First-principles data

formula & space group & functional & result \\
\hline
orthorhombic KGaH₂ & Cmcm & r²SCAN shifted to the HSE06 gap & direct absorption coefficient at 589 nm 9.3 per μm \\
monoclinic Ba₂N₂Se & C2/c & r²SCAN+rVV10 shifted to the HSE06 gap & direct absorption coefficient at 589 nm 35 per μm \\
monoclinic AgTeO₄ & P2/m & r²SCAN+rVV10 shifted to the HSE06 gap & direct absorption coefficient at 589 nm 28 per μm \\
monoclinic RbMgNiCl₆ & C2 & r²SCAN+U+rVV10 shifted to the HSE06 gap & direct absorption coefficient at 589 nm 11 per μm \\
triclinic K₂InVCl₆ & P-1 & r²SCAN+U+rVV10 shifted to the HSE06 gap & direct absorption coefficient at 589 nm 18 per μm; theoretical maximum power conversion efficiency of a 0.5 μm thick solar cell from direct absorption 23.6 % \\
monoclinic Rb₂Cu₂PuS₄ & C2/m & r²SCAN shifted to the HSE06 gap & direct absorption coefficient at 589 nm 16 per μm \\
monoclinic Hg₂In₂ZrCl₆ & C2/m & r²SCAN+rVV10 shifted to the HSE06 gap & direct absorption coefficient at 589 nm 7.0 per μm \\
monoclinic K₂Pb₂TeS₂ & C2/m & r²SCAN+rVV10 shifted to the HSE06 gap & direct absorption coefficient at 589 nm 5.6 per μm \\